Calculated properties

According to r²SCAN+U, MgCoAs2O7 (P1, No. 1) has a calculated density of 4.37 g/cm^3 and an energy relative to competing phases of 5 meV per atom.

According to r²SCAN+rVV10, AgCr(SO4)2 (C2/m, No. 12) has a calculated density of 4.04 g/cm^3, an energy relative to competing phases of -5 meV per atom and a cohesive energy of 4.54 eV atom⁻¹.